Simulation summary

r2SCAN+rVV10 predicts that the etch step (*Si)(*SiH)2Si(NH2) + HCl(g) → (*Si)(*SiH)SiCl(NH2) + *SiH2 (HCl breaking the Si-Si chain bond) on H-Si(110) surface with each top Si atom singly terminated (1.25 nm² cell) has a length of the new Si-Cl bond in the product of 2.21 Å and a length of the new Si-H bond in the product of 1.53 Å.